With transition-state theory on r²SCAN+rVV10, we obtain for one NH3 molecule in densified amorphous SiO2 (at one cell's bottleneck, in a ring of 8 Si and 8 O atoms, centred 1.74 Å from the nearest atom of the undisturbed glass, closest contact H to O 1.82 Å) (remark: not checked against measurements; the glass is a bond-switching model; one of the path's saddles is unconfirmed, so the barrier may be too low; a lower path may be missing; uncertain by an order of magnitude or more; a real film may be far more permeable) a base-10 logarithm of the gas permeability of that cell in mol/(m·s·Pa) at 200 °C in the dilute limit of -27.7, a base-10 logarithm of the gas permeability of that cell in mol/(m·s·Pa) at 400 °C in the dilute limit of -24.3 and a base-10 logarithm of the gas permeability of that cell in mol/(m·s·Pa) at 900 °C in the dilute limit of -20.8.
With B2GP-PLYP-D3(BJ)//ωB97X-D3(BJ), we obtain for gaseous NiF3 (name: nickel trifluoride) (remark: an electronic state is unsure) an E_elec(S = 1/2) − E_elec(S = 3/2) of 0.54 eV.
With r²SCAN+rVV10//rev-vdW-DF2, we obtain for CH3CNHCH2* dissociation to CH3CNHCH* + H* at the (111) surface of rhodium (remark: not checked against measurements; the slab's lower magnetic state isn't used) a Δ_rE for separately adsorbed species of -0.27 eV.
With B2GP-PLYP-D3(BJ)//ωB97X-D3(BJ), we obtain for the gas-phase dissociative ionization e⁻ + GeCl3(NHMe) → GeCl2(NHMe)⁺ + Cl + 2 e⁻ (remark: not checked against measurements) a thermochemical threshold E_th(0 K) of 11.24 eV.
Calculations on hexafluoroacetylacetone (enol) adsorbed on hydroxylated hexagonal La2O3(0001), with 10.0 OH per nm² (coverage 0.83 per nm², intact) with r²SCAN+rVV10 (remark: one of several forms of this termination; the surface is metastable, as it has a lower form; a bond of the surface opens) yield a net Bader charge of the adsorbate of -0.43 e and a vacuum level shift upon adsorption of 1.34 eV.
With HSE, we obtain for C on O's site next to interstitial H in monoclinic ZrO2 in P21/c (charge 0, spin 1/2, on the O site with 3 Zr at a mean 2.09 Å, about C1 symmetry, nucleus: O with 4 Zr at 2.14 to 2.27 Å, 2.63 Å from the atom with the most spin) (remark: this charge is never the stable one) a ¹⁷O A-tensor eigenvalue of smallest magnitude of -3.96 MHz, a principal component of A(¹⁷O) with the second-largest magnitude of -4.04 MHz, a ¹⁷O principal hyperfine coupling constant (largest in magnitude) of -16.5 MHz and a core contribution to the ¹⁷O Fermi contact term of 3.16 MHz.
Calculations on Cl on C's site next to interstitial H in 4H-SiC in P63mc (4H polytype, charge +2, on the C site with 4 Si at 1.89 Å, atom: Cl with 4 Si at 2.25 to 2.49 Å, part of the defect) with HSE06 ΔSCF on r²SCAN geometries (remark: such values missed their lab check, which had only other elements) yield a Cl 2p XPS chemical shift vs. Cl on the C site (q = +3) of -0.68 eV.
With PBE0-D3(BJ)//ωB97X-D3(BJ), we obtain for the gas-phase dissociative electron attachment e⁻ + CH2CHO → CH2=C=O⁻ + H (parent molecule: vinoxy radical) (remark: not checked against measurements) a thermochemical threshold E_th(0 K) of 1.78 eV.